Calculated properties

Crystal; Symmetry; Case; Theory; Result
NbMoCo6; P4/mmm; -; GGA-PBEsol; "mean density of states in a window of roughly ±0.2 eV centred on EF 1.042 states/eV per atom; electron spin polarization in an energy window around EF 2.76 %; maximum atom-resolved spin moment 0.083 μB"
NbWO4; Cmmm; +1.5% uniaxial strain along [100]; LAK; mean density of states in a window of roughly ±0.2 eV centred on EF 0.465 states/eV per atom
Co4PtNi2Al; R-3m; -; optB88-vdW; "mean density of states in a window of roughly ±0.2 eV centred on EF 1.384 states/eV per atom; electron spin polarization in an energy window around EF -67.58 %; maximum atom-resolved spin moment 1.330 μB"
CaHgSb; P-62m; -; GGA-PBE; mean density of states in a window of roughly ±0.2 eV centred on EF 0.354 states/eV per atom
NbMn2Al; Fm-3m; constrained to the NbRu2Al lattice; GGA-PBE; "mean density of states in a window of roughly ±0.2 eV centred on EF 0.885 states/eV per atom; mean Fermi velocity ⟨vF⟩ 1.998 10⁵ m/s; electron spin polarization in an energy window around EF -91.84 %; maximum atom-resolved spin moment 1.294 μB; Drude plasma energy ħω_p averaged over directions 2.693 eV; ρ0λ averaged over transport directions 15.19 10⁻¹⁶ Ω m²"
CoNi2Pd; P3m1; -; GGA-PBE; "mean density of states in a window of roughly ±0.2 eV centred on EF 1.371 states/eV per atom; mean Fermi velocity ⟨vF⟩ 2.450 10⁵ m/s; electron spin polarization in an energy window around EF -76.52 %; maximum atom-resolved spin moment 1.846 μB"
CoPt2NiSi4; Pm; -; rev-vdW-DF2; mean density of states in a window of roughly ±0.2 eV centred on EF 0.301 states/eV per atom
SnSbF; P-6m2; pressurized to 4 GPa; PBE+D3(BJ); "mean density of states in a window of roughly ±0.2 eV centred on EF 0.439 states/eV per atom; mean Fermi velocity ⟨vF⟩ 7.395 10⁵ m/s"